Computed values

With r2SCAN, we obtain for C substituting for N at the Σ5 (210)[001] symmetric tilt grain boundary in rock-salt TiN (substituting on the most compressed N site, one solute atom per 0.80 nm²) (remark: not checked against measurements) a segregation energy from substitutional solution in the TiN bulk (negative when the solute is bound) of -0.07 eV.